Calculated properties

formula; symmetry; theory; result; observed
Mg2TiZn3; P4/mmm; DFT-r2SCAN; V/N 16.5 Å^3/atom; -
AuNp(PO4)2; P-1; DFT-r2SCAN; net magnetization 0.17 μB per atom; -
LaMnO4; P21/c; r²SCAN+U; net magnetization 0.33 μB per atom; -
hexagonal In2IrZr6; P-62m; DFT-r2SCAN; "Vzz at the In nucleus 17.6 ×10²¹ V/m²; electric field gradient asymmetry η at the indium nucleus 0.00; unsigned quadrupole coupling constant (QCC) of In 328 MHz; frequency of the uppermost In NQR line 54.7 MHz"; -
trigonal CrNdTeO6; P-31c; r²SCAN+U; Curie–Weiss temperature excluding 4f moments -28 K; -
orthorhombic Zn4Pd4Zr3; Immm; DFT-r2SCAN; worst-axis ρ0λ 30.6 ×10⁻¹⁶ Ω m²; -
Sc5Ge2Bi2; Cmce; DFT-r2SCAN; E_f -0.90 eV atom⁻¹; -
orthorhombic V2Mn8Ba7O10F23; Cmmm; DFT-HSE06; calculated E_gap 0.84 eV; -
orthorhombic Sn3AgLa2; Fmmm; DFT-r2SCAN; "average La Bader charge 1.44 e; average Ag Bader charge -0.66 e; average Sn Bader charge -0.74 e"; -
olivine ZnYb2S4; -; DFT-r2SCAN; calculated E_gap 0.00 eV; band gap = 2.5 eV (olivine type)
orthorhombic WIn2O6; P212121; r²SCAN + SOC; "valence-band spin-splitting energy 8 meV; CB spin splitting 27 meV; conduction-band spin-splitting coefficient α 0.22 eV Å"; -
orthorhombic InAuMnTe3; Cmcm; r²SCAN+rVV10; D(EF) 0.31 per eV per atom; -
tetragonal PdYCa; I4mm; DFT-r2SCAN; "unscreened intraband plasma energy 4.30 eV; lowest unscreened intraband plasma energy over electric-field directions 4.25 eV; position of the lowest plasmon resonance 10.06 eV; localised surface plasmon Q factor (−ε1/ε2) for 633 nm light 0.96; solar absorptivity of the opaque material 39 %; luminous transmittance T_lum for a 10 nm thin film 50 %"; -
ScHfPtZn; F-43m; DFT-r2SCAN; incompressibility 136 GPa; -
tetragonal PtRhBaGe2; I-4m2; DFT-r2SCAN; calculated electronic band gap Eg with SOC included 0.00 eV; -
K2Co2PdO6; C2/m; r²SCAN+U; "electron m* at 3° relative to the a axis 2.3 mₑ; electron effective mass along the b axis 2.8 mₑ; electron effective mass at 3° from the normal to the ab plane 5.6 mₑ"; -